Ni1 O6 Sb1 Sc2 (space group P1̄, no. 2) was studied in r2SCAN+U+rVV10, where its maximum local magnetic moment equals 1.69 Bohr magnetons, its μ_0M_s equals 0.00 T and its lowest energy among non-FM spin configurations, referenced to FM equals -0.8 meV per magnetic atom.
Cr1 Cu4 Se5 (space group P3m1, no. 156) was studied in r2SCAN+rVV10, where its formation energy per atom equals -0.32 eV atom⁻¹.
Within r2SCAN, Cs1 Fe1 O2 (space group I4̄2d, no. 122) is found to have a V/N of 18.4 Å3/atom.
zinc-blende SnC (space group F-43m) was studied in r2SCAN, where its formation energy per atom equals 0.75 eV atom⁻¹.
Bi1 Co1 Ga1 O6 (space group P312, no. 149) was studied in r2SCAN+U+rVV10, where its calculated band gap equals 0.71 eV.
Within r2SCAN, B2 Be1 (space group F4̄3m, no. 216) is found to have a V/N of 6.7 Å3/atom.
Within r2SCAN, Ag3 Ba1 Ga1 Se4 (space group C2/m, no. 12) is found to have a total magnetic moment per atom of 0.00 Bohr magnetons per atom.
alpha-Sr₂VO₄ (bands: r2scan, kelvin: 600) was studied in r2SCAN+DMFT on the frontier bands at 600 K, where its single-axis instantaneous local moment (frontier-band DMFT) equals 0.99 Bohr magnetons.
Within r2SCAN, C1 Ga1 Mn2 (space group R3̄m, no. 166) is found to have a G-modulus of 93 GPa and a modulus of elasticity in tension of 234 GPa.
Within r2SCAN, In1 N5 Ti3 (space group P4/nmm, no. 129) is found to have a total magnetic moment per atom of 0.00 Bohr magnetons per atom.
ordered Ba₀.₄Sr₀.₆O (space group P1̄, no. 2) was studied in r2SCAN, where its crystallographic density Dx equals 5.46 g/cc, its energy relative to the most stable decomposition products equals 24 meV per atom and its atomization energy per atom equals 5.23 eV atom⁻¹.
Within r2SCAN+rVV10, Bi2 O7 Sr2 (space group Imma, no. 74) is found to have a bulk modulus B of 121 GPa.
Within r2SCAN, from the elastic constants, Ni11 S24 (space group P2/m, no. 10) is found to have a polycrystalline longitudinal sound velocity of 6.23 km/s, a polycrystalline shear wave velocity vs of 3.72 km/s and a Debye characteristic temperature from elastic data of 486 K.
Within r2SCAN, Ge1 O4 Ta1 (space group Cmcm, no. 63) is found to have a crystallographic density Dx of 7.23 g/cc, an energy relative to the most stable decomposition products of 172 meV per atom, an atomization energy per atom of 6.18 eV atom⁻¹ and a density of states at the Fermi energy of 0.07 per eV per atom.
F6 Hf1 V1 (space group Fm3̄m, no. 225) was studied in r2SCAN, where its formation energy per atom equals -3.69 eV atom⁻¹.
Within r2SCAN, Hf4 La1 Mo2 (space group Immm, no. 71) is found to have a crystallographic density Dx of 11.01 g/cc, an energy relative to the most stable decomposition products of 200 meV per atom, an atomization energy per atom of 5.68 eV atom⁻¹ and a density of states at the Fermi energy of 0.98 per eV per atom.
Co1 O6 Sn1 W1 (space group Pbcn, no. 60) was studied in r2SCAN+U+rVV10, where its crystallographic density Dx equals 7.52 g/cc and its energy relative to the most stable decomposition products equals 12 meV per atom.
C4 Cr4 P1 Si1 Ta2 (space group Pmma, no. 51) was studied in r2SCAN, where its G-modulus equals 113 GPa and its modulus of elasticity in tension equals 281 GPa.
Within r2SCAN, Co1 Na2 Sn5 (space group C2, no. 5) is found to have a maximum local magnetic moment of 1.62 Bohr magnetons, a μ_0M_s of 0.00 T, an unsigned degree of spin polarisation at EF of 0.00 % and a lowest energy among non-FM spin configurations, referenced to FM of -4.9 meV per magnetic atom.
Within r2SCAN+U, Cu3Si2O7 (space group P-3m1) is found to have a crystallographic density Dx of 3.56 g/cc.
Mn4 Nb2 Si5 (space group Ibam, no. 72) was studied in r2SCAN, where its crystallographic density Dx equals 6.22 g/cc, its energy relative to the most stable decomposition products equals -26 meV per atom, its atomization energy per atom equals 4.97 eV atom⁻¹ and its density of states at the Fermi energy equals 0.41 per eV per atom.
Cr2 O5 (space group Pmmn, no. 59) was studied in r2SCAN+U, where its bulk modulus B equals 45 GPa.
Cu2 Hf1 Ni1 O6 (space group R3, no. 146) (start: HSE06) was studied in spin-polarised G0W0@HSE06, where its height of the lowest empty d state above the conduction band bottom from one-shot GW on top of HSE06 equals 0.00 eV.
Cr2 Mn1 O6 (space group P4₂/mnm, no. 136) was studied in r2SCAN+U, where its maximum local magnetic moment equals 2.70 Bohr magnetons, its μ_0M_s equals 0.96 T, its unsigned degree of spin polarisation at EF equals 100 % and its lowest energy among non-FM spin configurations, referenced to FM equals 36 meV per magnetic atom.